DFT results

r2SCAN with semicore states gives an O atom (bonded to 1 In and 2 Zn at 1.92 to 2.06 Å) in amorphous In-Zn oxide (In:Zn = 1:5) (defect-free, quenched sample 4) (remark: such values missed their lab check; a learned potential made the glass) a quadrupole coupling C_Q of ¹⁷O of 4.98 MHz.
r2SCAN ΔSCF on r2SCAN+rVV10 geometries predicts that a C atom (in C4O4W; bonded to O and W) of the adsorbed product of the step W(CO)5* → W(CO)4* + CO* (earlier: W(CO)6 dissociates at its bond to CO) on bare Ta(110) (coverage 0.81 per nm²) (remark: its lab check passed, but had no case like this; the product may have lower forms) has a core-level C 1s binding energy (from the Fermi level, calibrated to one measured line) of 285.44 eV.